Q: What does DFT (r2SCAN) give for TlNdP4O12 [P2_1/c] (remark: 4f levels left out)?
A: The energy above hull is 0.0 meV/atom, the density is 4.38 g/cm³ and the formation energy with spin-orbit coupling is -2.522 eV/atom.

Q: What does DFT (r2SCAN) give for PbSbO2At [Cmcm]?
A: The energy above hull is 0.0 meV/atom, the density is 8.23 g/cm³ and the formation energy with spin-orbit coupling is -1.051 eV/atom.